According to transition-state theory on RPBE//r2SCAN+rVV10, the etch step (*O)3Si(OCH3) + HF(g) → (*O)3SiF + CH3OH(g) (HF replacing OCH3) on α-cristobalite SiO<sub>2</sub>(101) with a surface OCH<sub>3</sub> density of 4.9 nm⁻² (cell area 1.63 nm²) (remark: r2SCAN+rVV10 missed its lab check on barriers) has a log10 of the reaction rate per free site in s⁻¹ from the gas phase at 1 Torr and 25 °C of -18.0, a log10 of the reaction rate per free site in s⁻¹ from the gas phase at 1 Torr and 250 °C of -9.4 and a log10 of the reaction rate per free site in s⁻¹ from the gas phase at 1 Torr and 600 °C of -4.8.
According to rev-vdW-DF2//r2SCAN+rVV10, the reaction O-ZnEt* + O → O-ZnO* + Et (ligand's substitution by a radical; following O-H* + ZnEt2 → O-ZnEt* + C2H6; the grafted Zn is bonded to one O and one OH of the surface) on hydroxylated wurtzite ZnO(0001), with 5.6 bridging OH per nm² (1.08 nm² cell) (remark: not checked against measurements; charge probably enters the slab's conduction band, so it's sensitive to the k-mesh and method; its electronic state is in doubt; the polar slab has an unscreened field; the surface has already gained unpaired spins) has a pre-reaction adsorption energy, negative when bound of -2.27 eV.
According to PBE0-D3(BJ)/SMD//B3LYP-D4 with no outer waters, the aqueous conversion of [WO(C6H6O7)(OH)(H2O)] (distorted octahedral, doublet, ligand bound by 1 alcohol OH and 2 carboxyl O, protonated at carboxyl O and coordinated alcohol O) to [WO(C6H7O7)(OH)2] (octahedral, doublet, ligand bound by 1 alcohol OH and 2 carboxyl O, protonated at carboxyl O ×2 and coordinated alcohol O) (balanced by liquid water; ligand, in any protonation state: citrate) (remark: not checked against measurements) has a standard Gibbs free energy change at 25 °C of 16.7 kJ/mol.
According to optB88-vdW//rev-vdW-DF2, CH<sub>3</sub>(ads) on Mo(110) with an initial EtCp coverage of 2.3 per nm² (supercell area of 1.75 nm²) (remark: the same calculation in rev-vdW-DF2 missed its lab check on clean surfaces) has a surface binding energy of the adsorbate, E<sub>b</sub> (negative if bound) of -2.40 eV.